First-principles data

amorphous indium gallium zinc oxide with an atomic ratio of In:Ga:Zn = 5:1:3, In atom (bonded to 6 O at 2.12 to 2.38 Å), no defects, quench #3; LAK on r2SCAN geometries (remark: such values missed their lab check, which had only other elements; a learned potential made the glass); indium-115 quadrupolar coupling C_Q: -173 MHz
zincblende gallium monoarsenide (F-43m), Pt_Ga defect; DFT-r2SCAN (remark: the spin is unsure); unpaired electron number in the q = +1 state: 0.0; unpaired electron number in the q = 0 state: 1; unpaired electron number in the q = -2 state: 1; on-site magnetic moment of Pt in the 0 charge state, integrated over the PAW sphere: 0.32 μ_B; on-site magnetic moment of Pt in the -2 charge state, integrated over the PAW sphere: 0.33 μ_B
gas-phase reaction InMe3(OMe2) → InMe3 + Me2O; PBE0-D3(BJ); length of the In-O bond to the dissociating ligand before dissociation: 2.446 Å; total Mayer-Wiberg bond order to the leaving ligand: 0.22; relaxed force constant of the dissociating bond: 38 N/m; sum of Bader atomic charges over the leaving ligand in the reactant: 0.03 e; electronic dissociation energy to unrelaxed fragments: 56 kJ/mol
a free-standing (001) film of 6 cation layers cut from monoclinic (P21/c) ZrO2, with 1 HCl taken up on each face per 27 Å² cell; one-shot HSE06 on r2SCAN+rVV10 orbitals and geometries (remark: not checked against measurements; sensitive to the arrangement of H); IE shift vs. bare film (from bulk E_v, avg. of both faces): 0.02 eV
H elimination from cyclo[CCHCH2CHCHCHCHCH]* to give cyclo[CCCH2CHCHCHCHCH]* + H* on the Si-terminated (011) face of IrSi (b < a < c); optB88-vdW//rev-vdW-DF2 (remark: not checked against measurements); reaction energy with each species adsorbed separately: -0.03 eV
a 4-atom Ti cluster on Ta(110), lowest form found, unreacted with the surface; RPBE (remark: the same calculation in r2SCAN+rVV10 missed its lab check); energy gain per atom on clustering of isolated adatoms (positive if clustering is favourable): 0.35 eV; E_(N−1) + E_1 − E_N (adsorbed clusters and isolated adatom): 0.51 eV; formation energy per metal atom (reference: bulk metal): 0.03 eV; E_b/n relative to isolated gas-phase atoms (positive = bound): 4.78 eV; E_2 + E_2 − E_N (adsorbed clusters, N the total number of atoms): 0.75 eV
perovskite SrTiO3 with 1 Ba for Sr in 4 formula units, (001) film at -3% biaxial strain, space group Cmm2; r2SCAN+rVV10 (remark: not checked against measurements; for one orientation of the dopants); theoretical bandgap energy: 2.5 eV
Mo(110), with half a layer of O in threefold hollows (2×1), F atom (bonded to 3 Mo of the surface; one of 2 alike) of reacted XeF2 (split into Xe (with no bond to the surface) and 2 × F (on Mo)), coverage 0.89 per nm²; r2SCAN ΔSCF on r2SCAN+rVV10 geometries (remark: not checked against measurements; other products may be lower); F 1s binding energy shift relative to F bonded to Xe in gas-phase XeF2 (work function of the adsorbate-free surface added): -1.88 eV; F 1s CLS in the initial-state approximation, relative to F bonded to Xe in gas-phase XeF2, after addition of the adsorbate-free slab's work function: 1.01 eV; final-state effect on the F 1s core-electron binding energy shift from F bonded to Xe in gaseous XeF2, with energy scales aligned by adding the adsorbate-free surface's work function: -2.89 eV
3C-gallium monophosphide, Sn_P defect, growth conditions chosen to minimise the dopant's formation energy, chemical potentials of 0 eV (Sn) and -1.05 eV (P) referenced to the elements; r2SCAN with HSE06 band edges (remark: not converged with the cell's size; not checked against measurements); formation energy at the VBM for charge state +2: 1.36 eV
gas-phase reaction Ba(guan)2 → Ba(guan) + guan, guan: N,N'-diisopropyl-2-dimethylamidoguanidinato; ωB97M-V//PBE0-D3(BJ) (remark: not checked against measurements); reaction enthalpy for bond cleavage at 298 K: 393.6 kJ/mol; Gibbs energy change on reaction at 298 K and 1 bar: 331 kJ/mol; Gibbs energy change on reaction at 500 K and 1 bar: 286 kJ/mol; Gibbs energy change on reaction at 700 K and 1 bar: 241 kJ/mol
monoclinic Hf0.5Zr0.5O2 (P21/c) alloyed with La and Ta at 3.12% and 3.12% of the metal sites, respectively, fully relaxed Hf15Zr15LaTaO64 supercell, one special quasi-random structure; DFT (LDA) (remark: not checked against measurements); one third of the trace of the optical dielectric tensor: 5.18
the reaction OH* → H* + O* on Si-terminated Mo3Si(110); harmonic transition-state theory on r2SCAN+rVV10//rev-vdW-DF2 (remark: the same calculation in rev-vdW-DF2 missed its lab check on barriers); log10 k_f(200 °C) in s⁻¹: 2.2; log10 k_f(300 °C) in s⁻¹: 4.0; log10 k_f(400 °C) in s⁻¹: 5.2; log10(k_rev/s⁻¹) at 300 °C, per site at unit coverages: 5.1